Relaxed structures from a DFT study of the gas-phase protolysis Ta((CH3)3CN)(N(CH3)2)3 + N2H4 → Ta((CH3)3CN)(N(CH3)2)2(NH2NH) + HN(CH3)2

They can include metastable forms and fragments. Learned potentials proposed many of the starting structures.

A free molecule (8 C, 24 H, 5 N and 1 Ta atoms, singlet), relaxed in ωB97X-D3(BJ):
38
pbc="F F F"
Ta -0.223 -0.804 0.04
C 0.263 3.185 -0.294
H 0.003 4.241 -0.471
H 0.667 3.09 0.726
H 1.056 2.896 -1.002
C -0.964 2.275 -0.469
C -1.508 2.397 -1.901
H -1.821 3.431 -2.122
H -0.736 2.104 -2.63
H -2.374 1.731 -2.035
C -2.056 2.669 0.538
H -2.384 3.71 0.384
H -1.681 2.571 1.569
H -2.929 2.006 0.429
N -0.569 0.913 -0.228
C 0.596 0.183 2.869
H 0.044 -0.02 3.809
H 0.202 1.109 2.432
H 1.656 0.352 3.143
N 0.46 -0.914 1.929
C 0.989 -2.149 2.479
H 0.901 -2.975 1.756
H 2.06 -2.051 2.741
H 0.451 -2.452 3.4
C 1.845 -2.567 -1.317
H 2.93 -2.474 -1.116
H 1.734 -3.081 -2.293
H 1.422 -3.228 -0.544
N 1.19 -1.272 -1.315
C 1.76 -0.39 -2.315
H 2.844 -0.23 -2.144
H 1.649 -0.81 -3.335
H 1.261 0.587 -2.289
N -1.915 -1.843 -0.228
H -2.895 -1.944 -0.439
N -1.208 -3.043 0.063
H -1.543 -3.513 0.898
H -1.178 -3.69 -0.718

The products' complex (10 C, 31 H, 6 N and 1 Ta atoms, singlet), relaxed in ωB97X-D3(BJ):
48
pbc="F F F"
Ta -0.078 -0.561 0.414
C 0.296 3.329 -0.574
H 1.209 3.275 0.039
H 0.523 2.889 -1.559
H 0.036 4.39 -0.72
C -0.845 2.558 0.111
C -2.115 2.63 -0.755
H -2.456 3.671 -0.887
H -2.927 2.055 -0.282
H -1.926 2.209 -1.756
C -1.132 3.188 1.484
H -1.452 4.238 1.381
H -1.928 2.629 2
H -0.229 3.161 2.112
N -0.464 1.183 0.279
C -1.64 -2.172 -2.175
H -2.19 -2.126 -3.132
H -0.774 -2.837 -2.308
H -2.304 -2.581 -1.401
N -1.175 -0.851 -1.746
C -0.439 -0.164 -2.814
H -0.103 0.814 -2.451
H -1.057 -0.035 -3.721
H 0.451 -0.753 -3.069
C 2.601 -0.033 -0.933
H 2.303 0.938 -0.512
H 3.582 -0.305 -0.494
H 2.76 0.104 -2.024
N 1.595 -1.037 -0.653
C 1.962 -2.325 -1.187
H 1.206 -3.085 -0.937
H 2.933 -2.679 -0.782
H 2.073 -2.31 -2.294
C 1.699 -1.693 2.614
H 1.9 -2.354 1.757
H 1.345 -2.321 3.46
H 2.671 -1.259 2.926
N 0.749 -0.66 2.259
C 0.536 0.267 3.348
H 1.478 0.771 3.647
H -0.185 1.039 3.055
H 0.142 -0.244 4.252
N -0.839 -2.747 0.842
H -0.549 -3.062 1.762
H -1.172 -3.532 0.295
N -1.789 -1.664 0.873
H -2.298 -1.655 1.748
H -1.985 -0.293 -1.492

The reactants' complex (10 C, 31 H, 6 N and 1 Ta atoms, singlet), relaxed in ωB97X-D3(BJ):
48
pbc="F F F"
Ta 0.157 -0.216 0.378
C -0.596 0.512 -3.618
H -1.204 -0.402 -3.542
H -0.972 1.109 -4.466
H 0.442 0.212 -3.833
C -0.657 1.307 -2.304
C -2.111 1.695 -1.991
H -2.155 2.269 -1.051
H -2.725 0.791 -1.865
H -2.549 2.308 -2.796
C 0.201 2.577 -2.433
H 1.249 2.31 -2.649
H -0.159 3.227 -3.248
H 0.17 3.155 -1.495
N -0.136 0.499 -1.232
C 2.466 -1.904 -0.898
H 2.381 -1.157 -1.7
H 2.032 -2.853 -1.275
H 3.543 -2.093 -0.71
N 1.789 -1.432 0.292
C 1.855 -2.379 1.39
H 1.408 -3.359 1.13
H 2.898 -2.56 1.72
H 1.31 -1.993 2.271
C -2.1 -2.076 -0.672
H -1.964 -3.167 -0.814
H -1.798 -1.571 -1.599
H -3.184 -1.902 -0.514
N -1.318 -1.582 0.442
C -1.683 -2.249 1.678
H -2.762 -2.122 1.899
H -1.123 -1.832 2.529
H -1.483 -3.338 1.636
C -1.867 1.101 2.248
H -2.306 0.618 3.146
H -1.998 2.195 2.369
H -2.461 0.784 1.377
N -0.475 0.74 2.072
C 0.336 1.121 3.207
H -0.033 0.655 4.143
H 0.334 2.219 3.379
H 1.384 0.808 3.075
N 1.935 1.455 0.609
H 1.579 2.242 1.139
H 2.034 1.739 -0.361
N 3.158 1.012 1.193
H 3.948 1.505 0.79
H 3.212 0.023 0.952
